formula & symmetry & system & theory & remark & result \\
\hline
NiCdZnSn & P3m1 & - & SevenNet-l3i5 (machine-learned potential) & without LO-TO splitting & highest optical phonon frequency at Γ 244 1/cm \\
CoNiTi$_2$O$_6$ (cobalt nickel titanium oxide) & #146 & point defect V$_\text{Ti}^{×}$ (site 2 of 2), 40-site supercell & r2SCAN+rVV10 & not the ground state & net spin magnetisation per cell 20 μB; largest single-site spin moment (m$_{max}$) 2.764 μB \\
Pt4GeSi3 & Pm & - & RPBE & doubtful: it includes the strain energy of another functional's geometry & enthalpy of formation -0.54 eV atom⁻¹ \\
AuGaTe$_2$ (gold gallium telluride) & #160 & - & GGA-PBE & - & density of states N(E) averaged over approximately E$_F$ ± 0.2 eV 0.271 states/eV per atom \\